First-principles data

AlInP2 [Cm] by GGA-PBEsol (remark: doubtful: it includes the strain energy of another functional's geometry) → energy of mixing from InP and AlP in the P63mc structure 0.227 meV/atom